DFT results

Crystal	Space group	Case	Theory	Remark	Result
CuAl$_7$ intermetallic	P4/mmm, tetragonal	substitutional lithium impurity at the copper site, substituted fraction x = 1/4	SOGGA11	doubtful	density of states within about 0.4 eV of the Fermi level 0.346 states/eV per atom
MgRhSi$_2$ (magnesium rhodium silicide)	Cmcm, orthorhombic	neutral nitrogen in an interstitial position, supercell of 32 atoms	PBEsol	-	density of states within about 0.4 eV of the Fermi level 0.277 states/eV per atom
NpOSe	P4/nmm, tetragonal	substitutional arsenic impurity at the selenium site, substituted fraction x = 1/8	HSE06	doubtful	density of states within about 0.4 eV of the Fermi level 0.319 states/eV per atom; spin polarisation near the Fermi level 72.73 %
Co$_7$Cu intermetallic	R-3m, rhombohedral	substitutional iron impurity at the cobalt site (site 4 of 4), doped with 3.57% iron	r2SCAN	-	density of states within about 0.4 eV of the Fermi level 0.723 states/eV per atom; spin polarisation near the Fermi level -61.68 %; net spin moment of the cell 51.77 μB; largest spin moment on one atom 2.966 μB
WC-type MoN	P-6m2, hexagonal	-	r²SCAN+rVV10+SOC	-	density of states within about 0.4 eV of the Fermi level 0.544 states/eV per atom
MgPd$_4$Sn$_2$ intermetallic	R-3m, rhombohedral	-	r²SCAN+rVV10	-	density of states within about 0.4 eV of the Fermi level 0.443 states/eV per atom
Ag$_2$Cu$_2$Al$_3$ intermetallic	R3m, rhombohedral	neutral missing silver atom (next to 9 Ag and 3 Cu), supercell of 28 atoms	r2SCAN	-	density of states within about 0.4 eV of the Fermi level 0.278 states/eV per atom
MoZrSe$_3$Te	P3m1, trigonal	substitutional arsenic impurity at the selenium site (site 2 of 3), substituted fraction x = 1/12	rVV10	-	density of states within about 0.4 eV of the Fermi level 0.593 states/eV per atom
La$_2$Pd$_3$AuGa$_4$ intermetallic	P-4m2, tetragonal	-	HLE17	-	density of states within about 0.4 eV of the Fermi level 1.217 states/eV per atom
Hf$_5$C$_4$N	C2/m, monoclinic	neutral missing hafnium atom (next to 4 C and 2 N), supercell of 30 atoms	BEEF-vdW	-	density of states within about 0.4 eV of the Fermi level 0.228 states/eV per atom
MnFe$_2$Pd$_2$Ni$_7$ intermetallic	P-4m2, tetragonal	substitutional gold impurity at the palladium site, substituted fraction x = 1/8	r²SCAN+rVV10	-	density of states within about 0.4 eV of the Fermi level 0.552 states/eV per atom; spin polarisation near the Fermi level -49.62 %; net spin moment of the cell 63.72 μB; largest spin moment on one atom 3.884 μB
MnFeSi$_4$ (manganese iron silicide)	P4/mmm, tetragonal	substitutional germanium impurity at the silicon site (next to 4 Mn and 1 Si), substituted fraction x = 1/36	r²SCAN+rVV10	-	density of states within about 0.4 eV of the Fermi level 0.335 states/eV per atom; spin polarisation near the Fermi level -6.96 %; net spin moment of the cell 8.503 μB; largest spin moment on one atom 1.157 μB
RhSrGeSi$_2$	I4mm, tetragonal	-	vdW-DF3-opt1	-	density of states within about 0.4 eV of the Fermi level 0.381 states/eV per atom
beta-Nb$_2$C	P-31m, trigonal	-	MS0	-	density of states within about 0.4 eV of the Fermi level 0.461 states/eV per atom
Sc$_4$GeAs$_2$Se	P2/m, monoclinic	-	HSE06	-	density of states within about 0.4 eV of the Fermi level 0.142 states/eV per atom
ScZnGaAl intermetallic	Pmmm, orthorhombic	neutral scandium-on-aluminum antisite, supercell of 32 atoms	r2SCAN	-	density of states within about 0.4 eV of the Fermi level 0.353 states/eV per atom
Sc2NO	R-3m	neutral B interstitial, 28-atom cell	HSE06	-	density of states within about 0.4 eV of the Fermi level 0.174 states/eV per atom
Pd$_2$Sn$_3$ intermetallic	P6$_3$/mmc, hexagonal	substitutional indium impurity at the palladium site, substituted fraction x = 1/12	vdW-DF-cx	-	density of states within about 0.4 eV of the Fermi level 0.392 states/eV per atom
Fe2P-type Pt2Ge	P-62m	-	PBEsol	-	density of states within about 0.4 eV of the Fermi level 0.247 states/eV per atom
NbPd$_2$Al$_3$ intermetallic	P4/mmm, tetragonal	substitutional hafnium impurity at the niobium site, substituted fraction x = 1/4	r2SCAN	-	density of states within about 0.4 eV of the Fermi level 0.349 states/eV per atom
Mg$_2$VO$_4$ (magnesium vanadium oxide)	Fd-3m, cubic	-	AM05	-	density of states within about 0.4 eV of the Fermi level 0.371 states/eV per atom; spin polarisation near the Fermi level 99.55 %; largest spin moment on one atom 0.952 μB
Ni$_7$Ge$_4$ (nickel germanide)	P-6m2, hexagonal	neutral missing nickel atom (site 1 of 4), supercell of 33 atoms	PBEsol	-	density of states within about 0.4 eV of the Fermi level 0.546 states/eV per atom
HfTa2VC3	R3m	neutral C vacancy (next to 6 Ta), 28-atom cell	HISS	-	density of states within about 0.4 eV of the Fermi level 0.266 states/eV per atom
La$_8$GeSe$_7$	I4/mmm, tetragonal	neutral germanium-on-selenium antisite (site 1 of 3), supercell of 32 atoms	HISS	-	density of states within about 0.4 eV of the Fermi level 0.376 states/eV per atom
Mo$_7$WN$_8$ (molybdenum tungsten nitride)	C2/m, monoclinic	-	HSE06	-	density of states within about 0.4 eV of the Fermi level 0.290 states/eV per atom
TaWMoCo$_9$ intermetallic	R3m, rhombohedral	-	r2SCAN	-	density of states within about 0.4 eV of the Fermi level 0.830 states/eV per atom
Ba4MgAg2	P63/mmc	neutral Ba vacancy (6-fold site), 42-atom cell	r²SCAN+D3(BJ)-ATM	-	density of states within about 0.4 eV of the Fermi level 0.944 states/eV per atom
Ge$_{10}$Si$_5$C	P1, triclinic	-	r²SCAN+D3(BJ)	-	density of states within about 0.4 eV of the Fermi level 0.046 states/eV per atom
Zr$_4$NiBi$_2$ intermetallic	I4/mcm, tetragonal	-	PBEsol	-	density of states within about 0.4 eV of the Fermi level 1.002 states/eV per atom; shear modulus (Hill average) 42.46 GPa; Young's modulus (Hill average) 109.6 GPa; elastic constant C11 140.0 GPa; elastic constant C12 48.05 GPa; elastic constant C13 60.43 GPa
1T-TiSe$_2$	-	substitutional scandium impurity at the titanium site, substituted fraction x = 1/9	r²SCAN+rVV10	-	density of states within about 0.4 eV of the Fermi level 0.191 states/eV per atom
α′-Ag3In	Pm-3m	Ga substituting for In, 1 in 8	PBEsol	doubtful	density of states within about 0.4 eV of the Fermi level 0.318 states/eV per atom
W2C	P-31m	-	LDA	-	density of states within about 0.4 eV of the Fermi level 0.557 states/eV per atom